Calculated properties

compound; system; method; remark; H–H distance at the transition state (breaking bond) [Å]; absolute value of the transition-state imaginary frequency, frozen slab [cm^-1]; net QTAIM charge on the adsorbate in the transition state [e]; zero-point energy correction to the forward activation energy [eV]
dissociation of adsorbed H2 into 2 H adatoms on Rh(211) at an acetylacetonate coverage of 2.2 nm⁻²; 1.78 nm² cell, acac: acetylacetonate; rev-vdW-DF2; -; 1.05; 483; 0.00; -0.06
reaction H2* → 2 H* on Si-terminated C54-TiSi2(111) precovered with 17.6 H per nm²; 1.36 nm² of surface per periodic cell; rev-vdW-DF2; "the layer has a lower arrangement that the search missed; the barrier may be too high, as the path starts above the reactants' lowest state; the surface itself rearranges; the layer rearranges into a higher form than its reference, and a lower one may exist; the search may have missed a lower arrangement of the layer; may include a further rebuilding of the surface; DFT didn't follow the whole path"; 0.76; 174; -0.02; 0.02
reaction H2* → 2 H* on Si-terminated MnP-type RhSi(011) (axes b < a < c) precovered with 8.8 Cl per nm²; 1.58 nm² of surface per periodic cell; rev-vdW-DF2; -; 1.20; 427; 0.03; -0.09
reaction H2* → 2 H* on Si-terminated IrSi(011) (axes b < a < c) precovered with 12.7 H per nm²; 1.57 nm² of surface per periodic cell; rev-vdW-DF2; DFT didn't follow the whole path; 0.77; 271; 0.02; 0.02